Simulation summary

PBEsol run on Sr2Ag2NiO2Se2 (I4/mmm) finished: electronic DOS in a window of about ±0.4 eV centered on the Fermi energy = 0.535 states/eV per atom, degree of spin polarisation around EF = -38.97 %, maximum local spin moment = 0.592 μ_B
PBEsol run on rhombohedral C4 Mo1 Ti2 V1 (R3m, No. 160) finished: electronic DOS in a window of about ±0.4 eV centered on the Fermi energy = 0.424 states/eV per atom
HSE12 run on tetragonal Pt2 Sn1 Sr5 (I4/mcm, No. 140) finished: electronic DOS in a window of about ±0.4 eV centered on the Fermi energy = 0.463 states/eV per atom
r²SCAN run on cubic Hf1 Mo2 (Fd-3m, No. 227), neutral molybdenum monovacancy, 24-atom host supercell finished: average outward displacement of the defect's nearest neighbors = -0.119 angstrom, maximum displacement of a host atom from its unrelaxed position = 0.120 angstrom
r²SCAN+D3(BJ)-ATM run on trigonal C3 N3 Nb1 Ti5 (P3m1, No. 156), fluorine dopant on a nitrogen site (site 3 of 3), substitution level 1/12 (remark: doubtful) finished: ΔE_sub = -0.77 eV
rev-vdW-DF2 run on monoclinic F5 Pd1 (C2/c, No. 15), neutral fluorine monovacancy (site 3 of 3), 36-atom host supercell finished: electronic DOS in a window of about ±0.4 eV centered on the Fermi energy = 0.876 states/eV per atom
r²SCAN run on tetragonal In2 P1 Pt8 (P4/mmm, No. 123), neutral antisite phosphorus on the platinum sublattice (site 3 of 3), 33-atom host supercell (remark: doubtful: the result may have an error that comes from the set-up or the analysis) finished: average outward displacement of the defect's nearest neighbors = 0.152 angstrom
r²SCAN run on Sc2Pd2Ge (C2/c) finished: volume per atom = 17.6 Å^3/atom